Calculated properties

* gaseous OsO: PBE0-D3(BJ) (remark: spin-orbit coupling is treated only roughly; a ground state's spin is unsure) energy of the broken-symmetry singlet relative to the quintet 13.8 kJ/mol, energy of the triplet relative to the quintet 15.5 kJ/mol
* gaseous [Mo(OH)4]2: r²SCAN-D4//PBE0-D3(BJ) (remark: a ground state's spin is unsure) energy of the broken-symmetry singlet relative to the quintet -0.9 kJ/mol